Computed values

compound	symmetry	case	theory	remark	result
ZnVO3	#63	(010)-oriented surface, 20.3 Å slab	BEEF-vdW	doubtful: it includes the strain energy of another functional's geometry	surface energy γ 0.75 J/m2
MoRu6Al5	Immm	(001) surface, 6.3 Å film	vdW-DF3-opt2	-	work function Φ 4.91 eV
La2Ru2Ga2C	-	(100) film, slab thickness of about 13 Å, indexed in the ordered cell, Ga atoms nearest the surface replaced with In	r2SCAN	-	work function Φ 3.75 eV
Nb2AlC MAX phase	P63/mmc	Pb substituting for Al, 1 in 8	r2SCAN	-	length of lattice vector a 3.122 Å; c lattice constant 14.01 Å; ⟨d_NN⟩ (dopant site, 12-fold coordination) 3.030 Å; relative variation of the volume per atom 1.517 %